Calculated properties

[r2SCAN+rVV10] orthorhombic C₅H₄N₆O₄ in Pca2₁, orthorhombic: average QTAIM atomic volume of C = 7.5 Å^3, average QTAIM atomic volume of H = 5.1 Å^3, average QTAIM atomic volume of O = 14.5 Å^3, average QTAIM atomic volume of N = 12.6 Å^3
[r2SCAN meta-GGA] orthorhombic La₃Ni₆P₅ in Pmmn, orthorhombic: average QTAIM atomic volume of La = 19.6 Å^3, average QTAIM atomic volume of Ni = 12.2 Å^3, average QTAIM atomic volume of P = 18.2 Å^3
[r2SCAN meta-GGA] Y4NbN5 in I4: average QTAIM atomic volume of Y = 12.8 Å^3, average QTAIM atomic volume of Nb = 12.3 Å^3, average QTAIM atomic volume of N = 14.6 Å^3
[r2SCAN meta-GGA] orthorhombic KLaSi(CN₂)₄ in P2₁2₁2, orthorhombic: average QTAIM atomic volume of K = 21.2 Å^3, average QTAIM atomic volume of La = 18.8 Å^3, average QTAIM atomic volume of Si = 3.2 Å^3, average QTAIM atomic volume of C = 7.1 Å^3, average QTAIM atomic volume of N = 19.4 Å^3
[r2SCAN meta-GGA] triclinic BaSc₂(SeO₃)₄ in P1̄, triclinic: average QTAIM atomic volume of Ba = 25.8 Å^3, average QTAIM atomic volume of Sc = 8.4 Å^3, average QTAIM atomic volume of Se = 16.2 Å^3, average QTAIM atomic volume of O = 16.1 Å^3
[r2SCAN+rVV10] rhombohedral YHI₂ in R3m, rhombohedral: average QTAIM atomic volume of Y = 14.7 Å^3, average QTAIM atomic volume of H = 8.5 Å^3, average QTAIM atomic volume of I = 41.5 Å^3
[r2SCAN+U] Bi2Ga2Cr2O9 in Pbam: average QTAIM atomic volume of Bi = 20.9 Å^3, average QTAIM atomic volume of Ga = 8.7 Å^3, average QTAIM atomic volume of Cr = 7.6 Å^3, average QTAIM atomic volume of O = 13.5 Å^3
[r2SCAN meta-GGA] PrCu2Si2 in I4/mmm: average QTAIM atomic volume of Pr = 19.3 Å^3, average QTAIM atomic volume of Cu = 14.2 Å^3, average QTAIM atomic volume of Si = 17.7 Å^3
[r2SCAN+U] triclinic Rb₂Np₃RuO₁₂ in P1̄, triclinic: average QTAIM atomic volume of Rb = 31.2 Å^3, average QTAIM atomic volume of Np = 14.3 Å^3, average QTAIM atomic volume of Ru = 10.5 Å^3, average QTAIM atomic volume of O = 16.2 Å^3
[r2SCAN meta-GGA] orthorhombic AgAu₅ in Amm2, orthorhombic: average QTAIM atomic volume of Ag = 15.5 Å^3, average QTAIM atomic volume of Au = 17.9 Å^3
[r2SCAN meta-GGA] trigonal NiPt₇Cu₄ in P3̄m1, trigonal: average QTAIM atomic volume of Ni = 10.4 Å^3, average QTAIM atomic volume of Pt = 16.1 Å^3, average QTAIM atomic volume of Cu = 10.8 Å^3
[r2SCAN meta-GGA] monoclinic CaAl₂TiO₆ in C2/c, monoclinic: average QTAIM atomic volume of Ca = 12.4 Å^3, average QTAIM atomic volume of Al = 3.4 Å^3, average QTAIM atomic volume of Ti = 8.4 Å^3, average QTAIM atomic volume of O = 16.2 Å^3